First-principles data

[Ru(C₂H₈N₂)₃]3+ (solvent: water), octahedral, doublet, ligand bound by 6 amine N; ligand, in any protonation state: ethylenediamine / B3LYP-D4/C-PCM with 12 explicit outer waters / mean bond length from Ru to the ligand's amine N 2.119 Å / number of hydrogen bonds donated to the outer waters 7 / number of hydrogen bonds accepted from the outer waters 0.00